| Crystal | Case | Theory | Remark | Result |
|---|---|---|---|---|
| hexagonal HfB2 | - | rev-vdW-DF2 | not checked against measurements | harmonic free energy of formation at 200 °C -1.017 eV/atom; harmonic free energy of formation at 300 °C -1.013 eV/atom; harmonic free energy of formation at 400 °C -1.010 eV/atom |
| Si(110) with a monolayer of H (one on each outermost Si atom) | etch step (*Si)SiCl3 + HCl(g) → *SiH + SiCl4(g) (HCl breaking the last Si-Si back bond; once the site has reacted with 2 HCl), 1.25 nm² cell | r2SCAN+rVV10 | not checked against measurements; may include the relief of strain in an etched pit | reaction energy (from the separated reactants to the separated products) -3.18 eV |